Simulation summary

Compound, Space group, Case, Theory, Result, experimental value
NiTeO4, No. 109, -, r2SCAN+U, rigidity modulus 77 GPa; modulus of elasticity in tension 201 GPa, -
La2Cd6Sn3, No. 189, -, r2SCAN, net spin moment 0.00 μB/atom, -
ScTi4N5, No. 71, (105)-oriented surface, r2SCAN, γ_surf 1.46 J m-2, -
CuGaSnSe4, I-4, -, Boltzmann equation in r2SCAN, fractional contribution of intermode tunnelling to κph at T = 300 K from the phonon Boltzmann equation in r2SCAN 1.05 %; κL anisotropy (max/min) at 300 K from the r²SCAN phonon BTE 1.23; lowest principal lattice thermal conductivity at 300 K from the phonon Boltzmann equation with r2SCAN force constants 4.95 W m⁻¹ K⁻¹; r2SCAN Boltzmann-equation mean phonon linewidth relative to frequency at 300 K 1.33 %; directionally averaged lattice thermal conductivity κL at 300 K from the r2SCAN phonon BTE 5.32 W m⁻¹ K⁻¹, -
Cu3Se2S, No. 63, -, r2SCAN, average volume per atom 18.5 A^3/atom, -
Ga2GeO5, I41/amd, -, r2SCAN, average volume per atom 11.6 A^3/atom, -
SbAsTe3, No. 12, (100)-oriented surface, r2SCAN+rVV10, VBM depth below vacuum 4.84 eV, -
Rh4Pd2In2C, No. 123, -, r2SCAN, ξ_clean 976 nm; r2SCAN London penetration depth λL in the clean limit 66 nm; λep⟨(ħω)²⟩ with the r²SCAN functional 156 meV²; r2SCAN logarithmically averaged phonon energy ħω_log 12.7 meV, -
LaZn2PN4, No. 121, -, rev-vdW-DF2, E_form -0.81 eV per atom, -
Sr2GdCu2TaO8, I4/mcm, -, r2SCAN+U, bulk elastic modulus 144 GPa, -
MgCd2S3, No. 44, -, r2SCAN+rVV10, "κ_lat along the a axis at 300 K from the phonon Boltzmann equation in r2SCAN 10.41 W m⁻¹ K⁻¹; lattice thermal conductivity along the b axis at 300 K (BTE, r2SCAN) 6.56 W m⁻¹ K⁻¹; lattice thermal conductivity along the c axis at 300 K (BTE, r2SCAN) 7.40 W m⁻¹ K⁻¹; r2SCAN BTE mean free path Λ50 at 50% thermal conductivity accumulation at 300 K 125.2 nm; Tr(κL)/3 of the isotopically pure material at 300 K (BTE, r2SCAN functional) 8.34 W m⁻¹ K⁻¹; four-phonon scattering fraction for heat-carrying modes at 300 K from the Boltzmann transport equation with r2SCAN 21.1 %", -
Ba2CaP2, No. 36, temperature: 300, HSE06, c-axis κl at T = 300 K obtained by solving the BTE at the HSE06 level 1.68 W m⁻¹ K⁻¹, -
BaGa(BO3)F2, No. 176, -, r2SCAN, crystallographic density Dx 5.07 g cm⁻³; signed distance to the hull of all other phases (positive above) -21 meV per atom; cohesive energy per atom 5.69 eV per atom, -
HgZnPb2Sb4, No. 82, -, r2SCAN+rVV10, E_form 0.07 eV per atom, -
ScRu4Ga3, No. 47, -, r2SCAN, average volume per atom 14.2 A^3/atom, -
NaBeSb, No. 194, -, r2SCAN's bands fitted to HSE06's (with spin-orbit coupling), band gap used in the calculation (HSE06 with spin-orbit coupling) 1.29 eV, -
Ag3Au5, No. 65, (111)-oriented surface, r2SCAN, vacuum work function 4.69 eV, -
LuAl(BO3)2, No. 148, (10-14)-oriented surface, r2SCAN, VBM depth below vacuum 7.03 eV, -
diopside (calcium magnesium metasilicate), No. 15, -, r2SCAN, crystallographic density Dx 3.27 g cm⁻³; signed distance to the hull of all other phases (positive above) -16 meV per atom; cohesive energy per atom 6.21 eV per atom, density = 3.22 g/cm³ (diopside)
La3SnO2, I4/mmm, -, r2SCAN, crystallographic density Dx 6.61 g cm⁻³; signed distance to the hull of all other phases (positive above) 16 meV per atom; cohesive energy per atom 5.86 eV per atom; density of states at the Fermi level 0.35 per eV per atom, -
Rb2CoF4, No. 139, (001)-oriented surface, r2SCAN, γ_surf 0.16 J m-2, -
SrCa3O4, Cmmm, -, PBEsol, rigidity modulus 73 GPa; modulus of elasticity in tension 178 GPa, -
Cu2GeTe2Se, No. 44, -, r2SCAN+rVV10, E_form -0.14 eV per atom, -
Li2BaMg10, No. 69, (012)-oriented surface, r2SCAN, γ_surf 0.72 J m-2, -
CaNi4Cu8, No. 139, -, r2SCAN, crystallographic density Dx 8.02 g cm⁻³; signed distance to the hull of all other phases (positive above) 29 meV per atom; cohesive energy per atom 4.01 eV per atom; density of states at the Fermi level 0.51 per eV per atom, -
sodium disilicate (Na2Si2O5), No. 60, -, HSE06, calculated band gap 6.27 eV, -
iron vanadate (FeVO4), No. 63, (011)-oriented surface, r2SCAN, γ_surf 0.52 J m-2, -
BaAg2SnSe4, Ama2, -, r2SCAN, bulk elastic modulus 36 GPa, -
gallium antimonate (GaSbO4), No. 65, -, HSE06, average volume per atom 10.8 A^3/atom, -
alumotantite (aluminum tantalate), -, -, r2SCAN, E_form -3.21 eV per atom, -
BaPb3Te4, R-3m, "temperature: 600, bands: hse06, carriers: holes, doping: 19", "AMSET without the carriers' screening of phonons (r2SCAN's bands fitted to HSE06's, with spin-orbit coupling)", hole mobility at 600 K (AMSET) 10 cm² V⁻¹ s⁻¹; AMSET-calculated p-type mobility at 600 K along the axis with the second-highest mobility 13 cm² V⁻¹ s⁻¹; Fröhlich scattering fraction for holes in the impurity-free crystal at 600 K 97 %; inverse hole lifetime due to polar phonons in the impurity-free crystal at 600 K 285.6 per ps; hole mobility at p = 10¹⁹ cm⁻³ and 600 K (AMSET) 10 cm² V⁻¹ s⁻¹; AMSET-predicted p-type electrical conductivity at a carrier density of 10¹⁹ cm⁻³ and T = 600 K 16 S/cm, -
La6Ni6P17, I-43m, -, r2SCAN, E_form -1.04 eV per atom, -